{"compound": "*SiF2I → *SiFI + *F on C54-TiSi2(111) (Si-terminated)", "method": "harmonic transition-state theory on optB88-vdW//rev-vdW-DF2", "remark": "the same calculation in rev-vdW-DF2 missed its lab check on barriers", "log10 of the forward rate constant in s⁻¹ (200 °C)": 7.2, "log10 of the forward rate constant in s⁻¹ (300 °C)": 8.2, "log10 of the forward rate constant in s⁻¹ (400 °C)": 8.8, "log10 of the backward rate constant in s⁻¹ (300 °C, per site at unit coverages)": 11.2}
{"compound": "surface reaction CH3CHCH_ads → CH3CCH_ads + H_ads on single-crystal Mo(110)", "method": "optB88-vdW//rev-vdW-DF2", "remark": "not checked against measurements", "reaction energy (each species adsorbed separately) [eV]": -1.16}
{"compound": "gaseous ClO", "system": "name: chlorine monoxide", "method": "ωB97X-D3(BJ)", "Hirshfeld charge on the O atom [e]": -0.14, "Hirshfeld charge on the Cl atom [e]": 0.14, "Hirshfeld spin population on the O atom": 0.68, "Hirshfeld spin population on the Cl atom": 0.32}
{"compound": "OH⁻ attack on the germanium model cluster GeH(GeH3)2-H in water with cleavage of the Ge–H bond", "system": "no further explicit waters, etchant at 1 mol/L, direct path with no adduct", "method": "ωB97M-V/SMD//B3LYP-D4", "remark": "this method missed its lab check; the change with temperature is unreliable; rough, as its top isn't a saddle; with so few waters the separated reactants lie too high, so the etchant seems too reactive; ωB97M-V's barriers for Ge and SiGe are far above those from measured etch rates", "Gibbs energy barrier at 80 °C (largest rise from the reactants or any minimum reached first) [kJ/mol]": 85.0, "log10 of the Eyring rate per bond in s⁻¹ (80 °C, 1 mol/L of etchant)": 0.3}
{"compound": "the reaction Al(CH3CH(CH2)CH3)3* + Ni(tmeda)Cl2* → Al(CH3CH(CH2)CH3)3Cl* + Ni(tmeda)Cl* on Al/Ni-terminated NiAl(110)", "system": "tmeda: tetramethylethylenediamine", "method": "harmonic transition-state theory on RPBE//rev-vdW-DF2", "remark": "only an estimate, as no saddle converged", "log10 of the forward rate constant in s⁻¹ (200 °C, per site at unit coverages)": 0.4, "log10 of the forward rate constant in s⁻¹ (300 °C, per site at unit coverages)": 2.3, "log10 of the forward rate constant in s⁻¹ (400 °C, per site at unit coverages)": 3.6, "log10 of the backward rate constant in s⁻¹ (300 °C, per site at unit coverages)": -2.1}
{"compound": "AlN(0001) with a mixed 3:1 NH2:NH3 termination, one group on every top Al atom", "system": "reaction N-H* + HfCp2Cl2 → N-Hf(C5H5)2Cl* + HCl (HfCp2Cl2 = dichlorobis(cyclopentadienyl)hafnium), supercell area 1.00 nm², p_gas = 10 Pa", "method": "transition-state theory on optB88-vdW//r²SCAN+rVV10", "remark": "r2SCAN+rVV10 missed its lab check on sticking probabilities; a higher saddle may lie on the way; an upper limit; the polar slab has an unscreened field", "Arrhenius activation energy of the reaction from the adsorbed state (250 °C) [eV]": 1.65, "log10 of the rate constant of the reaction from the adsorbed state in s⁻¹ (250 °C)": -3.5, "log10 of the reaction probability per collision (250 °C)": -14.7}
{"compound": "the reaction CH3NHCHCH2* → CH3NHCCH2* + H* on Co(0001)", "method": "rev-vdW-DF2", "remark": "this method missed its lab check", "activation barrier from the adsorbed reactant [eV]": 0.49, "energy of the transition state relative to the gas-phase reactant [eV]": -1.02}
{"compound": "bare m-HfO2(-111) surface", "system": "C atom (bonded to 3 H and N; C-N 1.45 Å; one of 7 alike) of intact adsorbed Hf(NMe2)4, adsorbed at an areal density of 0.76/nm²", "method": "r²SCAN ΔSCF on r²SCAN+rVV10 geometries", "remark": "not checked against measurements", "core-level C 1s binding-energy shift (relative to C bonded to 3 H and N in gaseous Hf(NMe2)4) [eV]": -0.39, "initial-state part of the C 1s shift (relative to C bonded to 3 H and N in gaseous Hf(NMe2)4) [eV]": 0.54, "final-state (screening) part of the C 1s shift (relative to C bonded to 3 H and N in gaseous Hf(NMe2)4) [eV]": -0.93}
{"compound": "unpassivated silicon (100) in the p(2×2) tilted-dimer structure", "system": "Cr atom (bonded to 6 C) of intact adsorbed Cr(CO)6, adsorbed at an areal density of 0.85/nm²", "method": "r²SCAN ΔSCF on r²SCAN+rVV10 geometries", "remark": "not checked against measurements; less sure for a transition metal in a compound", "initial-state part of the Cr 2p3/2 shift (relative to Cr bonded to 6 C in gaseous Cr(CO)6) [eV]": 0.15}
{"compound": "Hf0.5Zr0.5O2:C (Pca2₁, C on 12.5% of cation sites)", "system": "fully relaxed Hf14Zr14C4O64 supercell, one special quasi-random structure", "method": "r²SCAN+rVV10", "volume per cation site [Å³]": 33.64, "mean polar displacement of the anions from their fluorite sites [Å]": 0.278}
{"compound": "[In(C2H3O2)(H2O)5]²⁺ in aqueous solution", "system": "octahedral, singlet, ligand bound by 1 carboxyl O; ligand, in any protonation state: acetate", "method": "ωB97M-V/SMD//B3LYP-D4 with no outer waters", "Wiberg bond order from In to the ligand's carboxyl O": 0.43, "lowest Wiberg bond order from In to water": 0.30, "highest Wiberg bond order from In to water": 0.33}
{"compound": "hexagonal InN", "space_group": "P63mc, No. 186", "system": "germanium on an indium site at an I2-type (0001) stacking fault, net charge +1 e", "method": "r2SCAN", "Bader charge of Ge (on the site nearest the fault plane) [e]": 2.00, "distance from Ge to its nearest atom (on the site nearest the fault plane) [Å]": 1.916, "Bader charge of Ge (far from the fault) [e]": 2.02, "distance from Ge to its nearest atom (far from the fault) [Å]": 1.914}
{"compound": "InGaZnO4", "space_group": "P2/m", "system": "vacancy of Ga next to a vacancy of O, Ga and Zn ordered in rows, charge 0, spin 1/2, on the O site with 2 Ga and 2 Zn at a mean 1.99 Å, about C1 symmetry, nucleus: O with 1 Ga at 1.88 Å and 1 Zn at 1.99 Å, with the most spin", "method": "r²SCAN on HSE06 geometries", "quadrupole coupling eQVzz/h of ¹⁷O [MHz]": -10.8, "net spin on the atom (in its Voronoi cell) [electrons]": 0.690}
{"compound": "gas-phase reaction Ni(acac)2 + AlH3 → NiH(acac) + AlH2(acac)", "system": "acac: acetylacetonate", "method": "r²SCAN-D4//ωB97X-D3(BJ)", "remark": "not checked against measurements; a ground state's spin is unsure", "transition-state enthalpy at 298 K (relative to the separated reactants, triplet path, step 2 of 2) [kJ/mol]": -161.6}
{"compound": "gaseous WF", "system": "name: tungsten monofluoride", "method": "PBE0-D3(BJ)//ωB97X-D3(BJ)", "remark": "not checked against measurements", "vertical electron affinity [eV]": 1.05, "adiabatic electron affinity [eV]": 1.04, "anion vertical detachment energy [eV]": 1.09}
{"compound": "gas-phase dissociative electron attachment e⁻ + SiH3(Me-amd) → SiH3 + Me-amd⁻", "system": "Me-amd: N,N'-dimethylacetamidinato", "method": "ωB97M-V//ωB97X-D3(BJ)", "remark": "not checked against measurements", "thermochemical threshold energy at 0 K [eV]": 2.27}
{"compound": "tetragonal Ba2Nb5O9", "space_group": "P4/mmm, No. 123", "system": "r2SCAN lattice parameters and atomic positions", "method": "r²SCAN+SOC", "mean Fermi velocity [×10⁵ m/s]": 5.84}
{"compound": "Cu2O(100) with 5.6 bridging OH per nm² (a model of copper's native oxide)", "system": "reaction O-H* + MoO2Br2 → O-MoO2Br* + HBr, 1.43 nm² cell, gas at 10 Pa", "method": "transition-state theory on rev-vdW-DF2//r²SCAN+rVV10", "remark": "this method missed its lab check on sticking probabilities; an electron probably moves on adsorption; its electronic state is in doubt; the path was followed in a higher electronic state", "Arrhenius activation energy of the reaction from the adsorbed state (250 °C) [eV]": 0.51, "log10 of the rate constant of the reaction from the adsorbed state in s⁻¹ (250 °C)": 8.0}
{"compound": "aluminum on the gallium site near the interface of a-Al2O3 on a-InGaZnO4", "system": "distance from interface 1 into the amorphous InGaZnO4: 2.2 Å", "method": "TASK", "remark": "one site in one model; a metastable level in HSE06; includes a wider rearrangement of the stack; the same calculation in HSE06 missed its lab check", "transition level above valence band of amorphous InGaZnO4 (+2/+1) [eV]": 0.99}
{"compound": "Hf(NH)I(ads) → Hf(NH)(ads) + I(ads) on HfN(100) with mixed Hf/N termination", "method": "r²SCAN+rVV10//rev-vdW-DF2", "remark": "the same calculation in rev-vdW-DF2 missed its lab check; the program warned about an electronic state; close to its periodic image, so may depend on the cell's size", "activation barrier from the adsorbed reactant [eV]": 0.83}
{"compound": "interstitial H in amorphous In-Ga-Zn oxide (In:Ga:Zn = 2:1:3)", "system": "162-atom sample no. 1", "method": "HSE06 (relaxed in HSE06)", "remark": "a learned potential made the glass; the activation energy is too high, to judge by measurements", "long-range migration barrier from the deepest site (charge +1) [eV]": 1.49}
{"compound": "Y vacancy on Al/Y-terminated C15 Al2Y(111)", "system": "unreconstructed surface, lowest-energy termination", "method": "PBEsol", "remark": "not checked against measurements; this ideal face wouldn't be stable in equilibrium", "effective formation energy (against the bulk, stoichiometric crystal at 300 °C) [eV]": 0.34}
{"compound": "tetragonal WBe12", "space_group": "I4/mmm, No. 139", "system": "r2SCAN lattice parameters and atomic positions", "method": "LAK + Boltzmann transport with a constant mean free path", "remark": "the same calculation in r2SCAN missed its lab check; a component's sign depends on the scattering that is assumed", "ordinary weak-field Hall coefficient at 295 K (negative if electron-like) (field along a) [×10⁻¹⁰ m³/C]": -0.273, "ordinary weak-field Hall coefficient at 295 K (negative if electron-like) (field along c) [×10⁻¹⁰ m³/C]": 1.08, "ordinary weak-field Hall coefficient at 295 K (negative if electron-like) (averaged over directions) [×10⁻¹⁰ m³/C]": 0.178}
{"compound": "the aqueous cleavage of the Ge-O bond of GeF3-OGe(OH)3 (a cluster model of GeO2) by HF", "system": "3 further explicit waters, etchant at 1 mol/L, associative path", "method": "ωB97M-V/SMD//B3LYP-D4", "remark": "this method missed its lab check", "Gibbs energy of the reactant complex relative to the separated reactants (25 °C) [kJ/mol]": 19.1, "Gibbs energy of the first intermediate relative to the separated reactants (adduct, 25 °C) [kJ/mol]": -40.0, "Gibbs energy of the second transition state relative to the separated reactants (Ge-O forms, 25 °C) [kJ/mol]": -25.3, "Gibbs energy of the second intermediate relative to the separated reactants (adduct, 25 °C) [kJ/mol]": -44.8, "Gibbs energy of the third intermediate relative to the separated reactants (adduct, 25 °C) [kJ/mol]": -53.1, "Gibbs energy of the fourth intermediate relative to the separated reactants (adduct, 25 °C) [kJ/mol]": -39.1}